Calculated properties

Within CCSD(T)//ωB97X-D3(BJ), the gas-phase dissociative ionization e⁻ + CoCl2(OH2) → CoCl2 + H2O⁺ + 2 e⁻ (remark: not checked against measurements) is found to have an E$_{th}$ (thermochemical, 0 K) of 13.26 eV.
Within LAK on r2SCAN geometries, an O atom (bonded to 1 In and 2 Ga; 2.98 Å from the defect) at an O vacancy holding two H (charge 0; as two H on metals; the missing O was bonded to 1 In, 1 Ga and 1 Zn; nearest metals Ga at 2.0 Å, Zn at 2.2 Å, In at 2.2 Å, Ga at 3.0 Å and Zn at 3.7 Å) in low-density amorphous structure of InGaZnO$_{4}$ at 4.75 grams per cubic centimetre (remark: such values missed their lab check; a learned potential made the glass) is found to have a ¹⁷O quadrupolar coupling constant C_Q of 4.60 MHz.
A C atom (in C4F5; bonded to 2 F and C, and to C of the surface) of reacted hexafluorobutadiene (split into C5H3F5 (with CH3 from the slab, with no bond to the surface) and F (on Si)) on CH$_{3}$-functionalized a-SiO$_{2}$ with 4.1 Si-CH$_{3}$ sites per nm² (areal coverage of 0.69 per square nanometer) was studied in HSE06 ΔSCF on r2SCAN+rVV10 geometries (remark: not checked against measurements; one small patch, and a learned potential made the glass; other products may be lower), where its C 1s binding energy minus that of C bonded to 2 F and C in gaseous C$_{4}$F$_{6}$ equals -0.35 eV.
Within ωB97M-V//ωB97X-D3(BJ), the gas-phase dissociative ionization e⁻ + In(SiH3) → In + SiH3⁺ + 2 e⁻ (remark: not checked against measurements) is found to have an E$_{th}$ (thermochemical, 0 K) of 10.04 eV.
Within r2SCAN+rVV10, a gain peak (mostly the scissor of NH2 bonded to Hf and Si; the lower in wavenumber of 2 such) in the infrared difference spectrum (after less before, reacting groups only, field normal to the surface, 20 cm-1 line width) of the step N-H* + Hf(OMe)4 → N-Hf(OMe)3* + MeOH on (0001) face of beta-Si$_{3}$N$_{4}$ carrying 6.0 NH$_{2}$ sites and 6.0 NH sites per nm² (simulation cell of 1.5 nm²) (remark: such values missed their lab check in r2SCAN+rVV10; the product may have lower forms) is found to have a harmonic normal-mode frequency of 1554 cm-1.
Within DD-PBE0, a V_O filled by one H in amorphous Ga-Zn-O, Ga:Zn = 2:1 (remark: a learned potential made the glass; not checked against measurements) is found to have a site-to-site spread (SD) of the lowest single-jump barrier, metal-site H to OH, q = +1 of 0.34 eV and a lowest single-hop barrier, standard deviation over sites (q = +1, H moves among the metals) of 0.66 eV.
Within ωB97M-V//ωB97X-D3(BJ), the gas-phase dissociation Ga(allyl)Me⁻ → GaMe + allyl⁻ (remark: not checked against measurements) is found to have a dissociation energy (T = 0 K) of 1.55 eV.
a single Ag-for-Si substitution 3.1 Å beneath the terminating Ni layer of δ-Ni$_{2}$Si(100) (indices refer to a cell with b < a < c) was studied in RPBE on rescaled rev-vdW-DF2 geometries (remark: the same calculation in rev-vdW-DF2 missed its lab check on pure metals; the clean slab may be magnetic), where its formation energy of substitutional Ag on the Si site (referenced to the elemental solids) equals 2.74 eV.
a free-standing (001) film of 6 cation layers cut from polar orthorhombic (Pca21) ZrO2 (polar axis c, with 1 NH3 taken up on each face per 27 Å² cell, faces named by its polarization as cut) was studied in one-shot HSE06 on r2SCAN+rVV10 orbitals and geometries (remark: not checked against measurements; the film left that phase as it relaxed, and what it became depends on the search; rough, as the bare film leaves this phase), where its binding energy per adsorbed NH$_{3}$ relative to the pristine film (negative for favorable binding) equals -1.145 eV.
Within scalar-relativistic r2SCAN, the isolated neutral Lu–Pt diatomic system (lowest state found, φ defined by V(r) = (Z_1Z_2e²/4πε_0r)φ(r)) (remark: not checked against measurements) is found to have a Coulomb screening function at an internuclear distance of 0.45 Å of 0.0414, a Coulomb screening function at an internuclear distance of 0.5 Å of 0.0324, a Coulomb screening function at an internuclear distance of 0.6 Å of 0.0196, a Coulomb screening function at an internuclear distance of 0.7 Å of 0.0124, a Coulomb screening function at an internuclear distance of 0.8 Å of 0.00802 and a Coulomb screening function at an internuclear distance of 0.9 Å of 0.00524.
FeB-type YPt [Pnma] (r2SCAN structure, axes b < c < a) was studied in LAK, where its G/A (ballistic) across (111) equals 0.461 ×10¹⁵ S/m².
Within LAK ΔSCF on r2SCAN geometries, an N atom (bonded to 4 Ti at 1.96 to 2.05 Å; 4.7 Å from the defect's centre; in the electrode's outer plane) at Al on Ti's site (2.0 Å into the amorphous Al2O3 from the electrode's outer plane) in a stack of TiN(001)–amorphous Al$_{2}$O$_{3}$–TiN(001) junction with O added at an areal density of 5.2 nm⁻² (remark: atoms' shifts narrowly missed their lab check; one small model of the interface; the stack has a lower, rebuilt form; includes a wider rearrangement of the stack; atoms move off their sites) is found to have a change in the same atom's N 1s binding energy on introducing the defect of -0.28 eV.
The (111) ISF in BP [F$\bar{4}$3m] (image separation of 45 Å) was studied in HSE06 on r2SCAN geometries (remark: a shift away from the gap comes only from the repetition), where its calculated band-gap shrinkage equals 0.025 eV, its valence band maximum relative to that of the perfect crystal equals 0.065 eV and its ΔE$_{c}$ relative to the perfect crystal (positive = higher in energy) equals 0.040 eV.
Rh3Te4 [C2/m] (r2SCAN structure, axes b < c < a) was studied in LAK + Boltzmann transport with a constant mean free path (remark: the same calculation in r2SCAN missed its lab check), where its effective carrier density derived from the magnitude of the averaged Hall coefficient at 295 K equals 1.82 ×10²² cm⁻³ and its Hall mobility at 295 K divided by the mean free path in nm equals 1.60 cm²/Vs.
SiF(a) + H(a) → HF(a) + Si(a) on Rh(211) was studied in rev-vdW-DF2 (remark: this method missed its lab check), where its E$_{act}$ vs. separately adsorbed reactants equals 1.89 eV.
Within ωB97M-V/SMD//B3LYP-D4 with no outer waters and a literature proton hydration energy, the ligand exchange [GeCl(OH)$_{4}$]⁻ + H⁺ + Cl⁻ → [GeCl$_{2}$(OH)$_{3}$]⁻ + H$_{2}$O in water (remark: not checked against measurements, and ωB97M-V/SMD's mean absolute error on binding constants is 8.1 log units) is found to have a log10(K$_{eq}$) at T = 25 °C of 5.6 and a standard Gibbs free energy of reaction at 25 °C of -32.1 kJ/mol.
a fully strained (unrelaxed in-plane) epitaxial Pd layer on Au(100) (coverage of 1 monolayer) was studied in r2SCAN+rVV10, where its Φ equals 5.05 eV, its nearest-neighbour distance between first-layer atoms and substrate Au atoms equals 2.78 angstrom, its QTAIM (Bader) charge per atom of the first layer equals 0.00 e, its magnitude of the Hirshfeld spin moment per top-layer atom equals 0.00 μ_B and its top-layer ε$_{d}$ relative to E$_{F}$ equals -1.43 eV.
The reaction H* + H* → H2(g) (recombinative desorption; both atoms leave one Ge atom) with both atoms from the first of two neighbouring top atoms that aren't dimerised (GeH-H and GeH-H) on H-covered Si(001)-2×1, with its top layer of Ge (surface supercell of 2.36 nm²) was studied in r2SCAN+rVV10, where its d(H–H) at the TS (bond formed) equals 1.23 angstrom, its R(Ge-H) in the transition-state geometry, shorter of the two bonds broken equals 1.59 angstrom, its TS bond length of the longer of the two Ge–H bonds that are cleaved equals 1.71 angstrom and its lower bound on the magnitude of the imaginary frequency at the transition state equals 1122 cm-1.
Within PBE0-D3(BJ), gaseous WCl5(OH2) is found to have a dipole moment of 3.71 D, a HOMO energy level of -6.74 eV, a calculated E$_{LUMO}$ − E$_{HOMO}$ of 2.38 eV, a zero-point vibrational energy (ZPVE) of 83.8 kJ/mol, a standard molar entropy S°_m(298 K) of 474 J/(mol K) and a harmonic frequency of the strongest IR band of 563 cm-1.
t-phase HfO$_{2}$ (space group P42/nmc) with 12.5 cation% La and 12.5 cation% Nb (stress-free, Hf$_{24}$La$_{4}$Nb$_{4}$O$_{64}$ SQS supercell, one configuration) was studied in hybrid DFT (HSE06) (remark: the same calculation in r2SCAN+rVV10 missed its lab check; the tetragonal cell is distorted, and is tetragonal only on average), where its mean static k value at fixed strain equals 28.3, its smallest principal value of ε$_{r}$^S (static) equals 19.8, its intermediate principal value of the clamped static dielectric tensor equals 29.6 and its largest eigenvalue of the static dielectric tensor at fixed strain equals 35.5.
a near-interfacial H_i defect in the SiO$_{2}$-on-4H-SiC(1$\bar{1}$00) structure (z = 1.8 Å into a-SiO$_{2}$ (z = 0 at interface 1), nearest bonded atoms 1 O at q = +1 and 1 O at q = -1) was studied in hybrid DFT (HSE06) (remark: one site in one model; the H stays a proton, with its electrons on the stack's own atoms; this method missed its lab check; includes rebonding), where its vertical 0 → +1 trap level referenced to the VBM of 4H-SiC equals -0.09 eV, its reorganization energy in the final charge state, q = 0 → +1 equals 1.69 eV and its mass-weighted atomic displacement on charge capture or emission, ΔQ (+1/0) equals 5.7 amu^½ Å.
Within transition-state theory with Eckart tunneling on ωB97M-V//ωB97X-D3(BJ), the gas-phase formation of Rh(SiHCl$_{2}$)(CO)$_{2}$ and HCl from RhCl(CO)$_{2}$ and SiH$_{2}$Cl$_{2}$ by silylation (remark: not checked against measurements; a lower saddle may exist) is found to have a log₁₀ reaction probability per collision (100 °C, high-pressure limit) of -5.4, a log₁₀ reaction probability per collision (200 °C, high-pressure limit) of -5.4, a log₁₀ reaction probability per collision (300 °C, high-pressure limit) of -5.3 and a log₁₀ reaction probability per collision (400 °C, high-pressure limit) of -5.3.
Within r2SCAN+SOC, the strontium nickel germanide SrNi$_{3}$Ge$_{2}$ [P6$_{3}$/mmc] (r2SCAN-relaxed structure) is found to have an a-axis ρ₀λ figure of merit in the constant-mean-free-path approximation of 9.16 ×10⁻¹⁶ Ω m², a resistivity–mean free path product for transport along c, constant-λ approximation of 135 ×10⁻¹⁶ Ω m² and a ratio λ/⟨σ⟩ of mean free path to direction-averaged conductivity (constant λ) of 13.3 ×10⁻¹⁶ Ω m².
Within r2SCAN+rVV10, SiMe3Cl adsorbed on θ-TaN(0001), with a full layer of NH in the places of the next N (molecular adsorbate, areal density 1.12 nm⁻²) (remark: an idealized termination) is found to have a distortion energy of the surface on adsorption of 0.02 eV, an adsorbate distortion energy of 0.00 eV, an interaction energy of the deformed adsorbate and surface of -0.50 eV and an E$_{ads}$,nl (nonlocal dispersion part of the adsorption energy) of -0.36 eV.